{"formula": "HfZrO4", "sg": "Pc", "case": "Al on Hf's site next to F on O's site, polar orthorhombic phase, Hf and Zr in alternate (001) planes, charge -1, spin 1/2, on the O site with 2 Hf and 1 Zr at a mean 2.11 Å, about C1 symmetry, nucleus: Zr with 7 O at 2.07 to 2.26 Å, 3.52 Å from the atom with the most spin", "xc": "HSE06", "remark": "hardly checked against measurements for such a metal; much of the isotropic part may be the PAW potential's error; the isotropic part is numerically unsure by about 3 MHz; the orbital term is left out, and may be large; the isotropic part lacks core polarization", "principal ⁹¹Zr hyperfine value (smallest in size) [MHz]": -14.9, "principal ⁹¹Zr hyperfine value (middle in size) [MHz]": -18.0, "principal ⁹¹Zr hyperfine value (largest in size) [MHz]": -19.1}
{"formula": "monoclinic ZrO2", "sg": "P21/c", "case": "Al on Zr's site next to Cl on O's site, charge -1, spin 1/2, on the O site with 3 Zr at a mean 2.09 Å, about C1 symmetry, nucleus: Zr with 7 O at 2.03 to 2.33 Å, 3.96 Å from the atom with the most spin", "xc": "HSE06", "remark": "hardly checked against measurements for such a metal; much of the isotropic part may be the PAW potential's error; the isotropic part is numerically unsure by about 3 MHz; the orbital term is left out, and may be large; the isotropic part lacks core polarization", "principal ⁹¹Zr hyperfine value (smallest in size) [MHz]": 4.34, "principal ⁹¹Zr hyperfine value (middle in size) [MHz]": 4.90, "principal ⁹¹Zr hyperfine value (largest in size) [MHz]": 6.96}
{"formula": "cubic Y2O3", "sg": "Ia-3", "case": "Zr on Y's site next to a vacancy of O, charge 0, spin 1/2, on the Y site with 6 O at a mean 2.28 Å, about C1 symmetry, nucleus: Zr with 5 O at 2.08 to 2.32 Å, part of the defect and with the most spin", "xc": "HSE06", "remark": "the isotropic part is numerically unsure by about 3 MHz; the isotropic part lacks core polarization", "principal ⁹¹Zr hyperfine value (smallest in size) [MHz]": -15.1, "principal ⁹¹Zr hyperfine value (middle in size) [MHz]": -17.6, "principal ⁹¹Zr hyperfine value (largest in size) [MHz]": -37.3}